Calculated properties

r2SCAN gives RbHSO4 (rubidium hydrogen sulphate) in P21/c, #14 a bulk modulus K of 20 GPa. r2SCAN gives Ca12 F1 K1 O26 S2 Si4 in R-3m, #166 an average QTAIM atomic volume of K of 20.3 Å^3, an average QTAIM atomic volume of Ca of 11.8 Å^3, an average QTAIM atomic volume of Si of 2.8 Å^3, an average QTAIM atomic volume of S of 3.5 Å^3, an average QTAIM atomic volume of O of 16.1 Å^3 and an average QTAIM atomic volume of F of 10.7 Å^3. r2SCAN gives Y2Pt5Si2 in P4/mmm a smallest silicon–silicon separation d_min of 2.34 Å, a NN Pt–Si separation of 2.40 Å and a NN Y–Pt separation of 2.93 Å. r2SCAN predicts that V4AuC2Sb in P-6m2 has an enthalpy of formation of -0.36 eV per atom. r2SCAN gives La2Pt4AgZn3 in P-4m2 an avg. Bader charge (La) of 1.68 e, an avg. Bader charge (Pt) of -1.05 e, an avg. Bader charge (Ag) of -0.11 e and an avg. Bader charge (Zn) of 0.32 e. r2SCAN gives In3 Mn1 Ni12 in P4/mmm, #123 a spontaneous magnetization of 0.50 T and a P(E_F) of -41 %. r²SCAN+rVV10 predicts that K3LiU3S8 in R-3m has a cell volume per atom of 27.0 A^3/atom. r2SCAN gives Ca2 Co4 Ga2 La1 in C2/m, #12 a cell volume per atom of 19.3 A^3/atom.